First-principles data

When H abstraction from adsorbed BH<sub>2</sub>OC(CH<sub>3</sub>)(CHC(CH<sub>3</sub>)(O)), giving BHOC(CH<sub>3</sub>)(CHC(CH<sub>3</sub>)(O))* + H*, on Mo(111) is calculated with optB88-vdW//rev-vdW-DF2 (remark: not checked against measurements), the ΔE<sub>r</sub> (each adsorbed species calculated separately) is -0.41 eV.
When the reaction cyclo[C(CHCH3)CCHCHCH]* → cyclo[C(CCH3)CCHCHCH]* + H* on Si-terminated NiSi2(111) is calculated with r2SCAN+rVV10//rev-vdW-DF2 (remark: not checked against measurements), the ΔE<sub>r</sub> (each adsorbed species calculated separately) is 0.43 eV.
We ran optB88-vdW//rev-vdW-DF2 on the elementary step Ir(CH<sub>2</sub>CHCH<sub>2</sub>)(CO)<sub>2</sub>* → Ir(CH<sub>2</sub>CHCH<sub>2</sub>)(CO)* + CO* on IrAl(110) with mixed Al/Ir termination (remark: this method puts whole depositions too far uphill) and found that its ΔE<sub>r</sub> (each adsorbed species calculated separately) is -0.49 eV.
We ran HSE06-D3(BJ)//r2SCAN+rVV10 on the ligand transfer F* + AlCl(CH3)2 → Cl* + AlF(CH3)2, which hands Cl to a top Al atom (originally bonded to 3 O and 3 F) on (0001) surface of fluorinated α-Al<sub>2</sub>O<sub>3</sub>, 15.3 F atoms/nm² (1.37 nm² cell) (remark: not checked against measurements; a surface atom is also pulled from its site; the product has a lower form) and found that its reaction energy ΔE = E(separated products) − E(separated reactants) is 2.55 eV and its ΔE<sub>des</sub> of the gaseous product is 1.88 eV.
We ran RPBE//rev-vdW-DF2 on the surface reaction SiHF<sub>2</sub>_ads → SiF<sub>2</sub>_ads + H_ads on NiSi(111), Ni/Si termination (remark: not checked against measurements) and found that its ΔE<sub>r</sub> (each adsorbed species calculated separately) is -0.48 eV.
We ran RPBE//r2SCAN+rVV10 on the reaction SiH2* → SiH* + H* (decomposition of an adsorbed fragment; the group's H moves to a surface Ge atom that is two bonds from its site) bridging the two atoms of one dimer (Ge and Ge) on (001)-(2×1) surface of Ge, clean away from the reaction site (2.56 nm² cell) (remark: not checked against measurements) and found that its E<sub>rxn</sub> is 0.33 eV.
We ran optB88-vdW//rev-vdW-DF2 on the reaction Al(C2H5)3* + Ti(N(CH3)2)2Cl2* → Al(C2H5)3Cl* + Ti(N(CH3)2)2Cl* on Al-terminated γ-TiAl(110) (remark: this method puts whole depositions too far uphill) and found that its ΔE<sub>r</sub> (each adsorbed species calculated separately) is 0.13 eV.
We ran rev-vdW-DF2 on TiF4* + AlCl3* -> AlCl3F* + TiF3* on Al-terminated Al3Ti (110) (remark: this method puts whole depositions too far uphill) and found that its ΔE<sub>r</sub> (each adsorbed species calculated separately) is 0.87 eV.
We ran rev-vdW-DF2//r2SCAN+rVV10 on the reaction RuCpEt(CO)2 → Ru(C5H5)Et(CO)* + CO* (RuCpEt(CO)2 = dicarbonyl(cyclopentadienyl)(ethyl)ruthenium) at a full inhibitor layer of (dimethylamino)trimethylsilane (bound by SiMe3(NMe2) → SiC5H14N* + ½ H2; 1.9 per nm²) on clean ruthenium (0001) surface (1.57 nm² cell) (remark: not checked against measurements; the inhibitors move aside, over an unknown barrier) and found that its ΔE, separated reactants → adsorbed products is -1.95 eV.
When the reaction SiH2N(CH3)2* → N(CH3)2* + SiH2* on Sc/Si-terminated ScSi(010) (axes c < a < b) is calculated with optB88-vdW//rev-vdW-DF2 (remark: not checked against measurements; the program warned about an electronic state), the ΔE<sub>r</sub> (each adsorbed species calculated separately) is -0.11 eV.
When the reaction O-H* + HfCp(NMe2)3 → O-Hf(C5H5)(NMe2)2* + HNMe2 (HfCp(NMe2)3 = (cyclopentadienyl)tris(dimethylamido)hafnium) at a full inhibitor layer of acetic acid (bound by AcOH + OH* → C2H3O2* + H2O; 6.7 per nm²), less one molecule per cell, on amorphous HfO<sub>2</sub> with 6.7 OH/nm² (1.19 nm² cell) is calculated with HSE06-D3(BJ)//r2SCAN+rVV10 (remark: not checked against measurements; a surface atom is drawn up, over an unknown barrier; one patch of a glass that a learned potential made; other bonds change too; the separated products may be too high), the net reaction energy with reactants and products at infinite separation is -0.33 eV.
We ran rev-vdW-DF2 on the dissociation of SiClN(C(CH<sub>3</sub>)(NCH<sub>3</sub>))(CH<sub>3</sub>)* into SiN(C(CH<sub>3</sub>)(NCH<sub>3</sub>))(CH<sub>3</sub>)* and Cl* on Si-terminated IrSi(011) (b < a < c setting) (remark: not checked against measurements) and found that its ΔE<sub>r</sub> (each adsorbed species calculated separately) is -0.02 eV.
We ran rev-vdW-DF2 on r2SCAN+rVV10 geometries on the reaction Si-CH3 + HF → Si-F + CH4 of one molecule with one Si-CH3 bond in porous organosilicate glass (SiCOH) with two methyl groups to three Si (modelled as Si27C18O45H54) (mean over 3 typical bonds) (remark: the same calculation in r2SCAN+rVV10 missed its lab check on reaction energies; the glass is a bond-switching model) and found that its ΔE<sub>rxn</sub> (vs. free molecule + empty glass, by-product removed to the gas phase, negative = favourable) is -1.39 eV.
We ran RPBE//rev-vdW-DF2 on the H-transfer step from adsorbed CHCHCHCCHC to the Rh(111) surface, CHCHCHCCHC* → CCHCHCCHC* + H* (remark: not checked against measurements) and found that its ΔE<sub>r</sub> (each adsorbed species calculated separately) is -0.24 eV.
When the reaction Mo(MeCp)(CO)2(NO) → Mo(MeCp)(CO)(NO)* + CO* (Mo(MeCp)(CO)2(NO) = dicarbonyl(methylcyclopentadienyl)(nitrosyl)molybdenum) on clean platinum (111) surface (1.07 nm² cell) is calculated with RPBE//r2SCAN+rVV10 (remark: not checked against measurements; its electronic state is in doubt), the adsorbed-product state energy with respect to the isolated reactants (with annealing of the surface) is -1.52 eV.
We ran r2SCAN+rVV10//rev-vdW-DF2 on the dissociation of adsorbed SiH<sub>3</sub>SiHSiH<sub>3</sub> into adsorbed SiH<sub>3</sub>SiH and SiH<sub>3</sub> on the Si-terminated (112) surface of tetragonal MoSi<sub>2</sub> (remark: not checked against measurements) and found that its ΔE<sub>r</sub> (each adsorbed species calculated separately) is -0.60 eV.
When the reaction CHCHCHO* + O* → CHCHCO* + OH* on Cu(111) is calculated with rev-vdW-DF2 (remark: not checked against measurements), the ΔE<sub>r</sub> (each adsorbed species calculated separately) is -0.07 eV.
When the reaction [C2H3O2]* + WF6 → F* + [C2H3O2]WF5 at a full inhibitor layer of acetic acid (bound by AcOH + OH* → C2H3O2* + H2O; 3.4 per nm²), less one molecule per cell, on amorphous SiO<sub>2</sub> with 4.1 OH/nm² (1.45 nm² cell) is calculated with optB88-vdW//r2SCAN+rVV10 (remark: not checked against measurements; one patch of a glass that a learned potential made; the slab has a lower form), the ΔE, separated reactants → adsorbed products is -0.99 eV and the net reaction energy with reactants and products at infinite separation is 0.16 eV.
When CH<sub>3</sub>NH* dissociation to CH<sub>3</sub>N* + H* on Ni-terminated δ-Ni<sub>2</sub>Si(100) (cell axes ordered b < a < c) is calculated with rev-vdW-DF2 (remark: not checked against measurements), the ΔE<sub>r</sub> (each adsorbed species calculated separately) is 0.50 eV.
When the reaction CH3CC* → CH2CC* + H* on Si-terminated CoSi2(111) is calculated with optB88-vdW//rev-vdW-DF2 (remark: not checked against measurements), the ΔE<sub>r</sub> (each adsorbed species calculated separately) is 0.49 eV.
We ran RPBE//r2SCAN+rVV10 on the etch step *WBr3 + *Br → WBr4(g) (the W is an adatom, and takes Br from the terrace) on W(110) with 3.5 Br per nm² on its terrace (1.13 nm² cell) (remark: not checked against measurements; the initial surface has a lower form; the open-shell product is less sure) and found that its energy of reaction with the products at infinite separation is 3.96 eV.
We ran RPBE//rev-vdW-DF2 on SiH<sub>3</sub>Cl(ads) → SiH<sub>3</sub>(ads) + Cl(ads) on Si-terminated PtSi(011) (axes b < a < c) (remark: not checked against measurements) and found that its ΔE<sub>r</sub> (each adsorbed species calculated separately) is -1.38 eV.
When the reaction O-H* + O-HfCl3* → (O)2HfCl2* + HCl (later ligand exchange; following O-H* + HfCl4 → O-HfCl3* + HCl; the grafted Hf is bonded to one O and one OH of the surface) on amorphous InGaZnO<sub>4</sub> with 6.9 OH/nm² (1.16 nm² cell) is calculated with r2SCAN+rVV10 (remark: not checked against measurements; one patch of a glass that a learned potential made), the E<sub>rxn</sub> to fully separated products is 1.57 eV and the reaction energy to the separated products at the best site found is 1.52 eV.
When the etch step (*Ge)SiCl3 + *Ge-Cl → *Ge-*Ge + SiCl4(g), where the two that stay were already bonded before the step (SiCl4 leaving, with a neighbour's Cl; once the site has reacted with 2 HCl) on Si0.5Ge0.5(100)-(2×1), with one Cl on each dimer atom (at the Si that starts bonded to Cl at 2.03, Cl at 2.03, Cl at 2.04 and Ge at 2.43 Å, whose 2.43 Å bond breaks, 1.22 nm² cell) is calculated with RPBE//r2SCAN+rVV10 (remark: not checked against measurements; includes the strain of a crowded layer; may include the relief of strain in an etched pit; one random arrangement of the alloy), the reaction energy (to the adsorbed products, before desorption) is -0.88 eV.
We ran rev-vdW-DF2 on r2SCAN+rVV10 geometries on the reaction Mg-O + H2O → Mg-OH + H-O of one molecule with one Mg-O bond in MgSiO<sub>3</sub> with an amorphous structure (mean over 3 typical bonds) (remark: the same calculation in r2SCAN+rVV10 missed its lab check on reaction energies; a learned potential made the glass; the search is unsure in glasses with a metal; many such bonds gave no path; at some sites the attacked bond doesn't fully break; at some sites the product is barely a minimum) and found that its E(product) − E(empty glass) − E(free molecule) is 0.64 eV.
When the surface reaction HI* + O* → OH* + I* on the Al/Rh-terminated RhAl(110) surface is calculated with RPBE//rev-vdW-DF2 (remark: not checked against measurements), the ΔE<sub>r</sub> (each adsorbed species calculated separately) is -1.41 eV.
When the surface reaction CH<sub>3</sub>O_ads → CH<sub>3</sub>_ads + O_ads on CoAl(110), Al/Co termination is calculated with r2SCAN+rVV10//rev-vdW-DF2 (remark: not checked against measurements; the slab's lower magnetic state isn't used), the ΔE<sub>r</sub> (each adsorbed species calculated separately) is -0.73 eV.
When the reaction Mo(C6H6)* + H2 → MoH(C6H6)* + H* (with that H on an atom that held the fragment, with further changes of bonds) on amorphous Si3N4 with 4.3 NH2 and 4.3 NH per nm², carrying the product of Mo(C6H6)2 → Mo(C6H6)* + C6H6 (1.16 nm² cell) is calculated with rev-vdW-DF2//r2SCAN+rVV10 (remark: not checked against measurements; its edge-sharing tetrahedra may be unusually reactive; one patch of a glass that a learned potential made; other bonds change too; the precursor's own reaction is doubtful; the slab has a lower form), the ΔE, separated reactants → adsorbed products is -0.08 eV.
We ran optB88-vdW//rev-vdW-DF2 on the reaction CH3CH* → CH3C* + H* on Si-terminated HfSi(210) (axes b < c < a) (remark: not checked against measurements) and found that its ΔE<sub>r</sub> (each adsorbed species calculated separately) is 0.40 eV.
We ran rev-vdW-DF2//r2SCAN+rVV10 on the reaction Hf(NMe2)4 → Hf(NMe2)3* + NMe2* (Hf(NMe2)4 = tetrakis(dimethylamido)hafnium) at a full inhibitor layer of bis(dimethylamino)dimethylsilane (bound by SiMe2(NMe2)2 → SiC6H17N2* + ½ H2; 0.7 per nm²) on clean cobalt (0001) surface (1.47 nm² cell) (remark: not checked against measurements; the inhibitors move aside, over an unknown barrier) and found that its ΔE, separated reactants → adsorbed products is -1.96 eV.
When the reaction SiCl3OCH(CH3)2* → SiCl2OCH(CH3)2* + Cl* on Si/Ti-terminated C54-TiSi2(131) (axes a < b < c) is calculated with RPBE//rev-vdW-DF2 (remark: not checked against measurements), the ΔE<sub>r</sub> (each adsorbed species calculated separately) is -2.27 eV.
When the decomposition of adsorbed PH to H and P adatoms over Ru/Si-terminated RuSi(110) (CsCl prototype) is calculated with optB88-vdW//rev-vdW-DF2 (remark: not checked against measurements), the ΔE<sub>r</sub> (each adsorbed species calculated separately) is -0.16 eV.